Simulation summary

According to HSE06, Hf-site Nb ($\mathrm{Nb_{Hf}}$) in monoclinic hafnium oxide (charge 0, spin 1/2, about C1 symmetry, nucleus: Hf with 7 O at 2.04 to 2.24 Å, 3.41 Å from the atom with the most spin) (remark: hardly checked against measurements for such a metal; the isotropic part lacks core polarization) has a Hf-177 isotropic HFCC of 20.7 MHz and a ¹⁷⁷Hf anisotropic hyperfine parameter b (A∥ = a + 2b) of 0.48 MHz.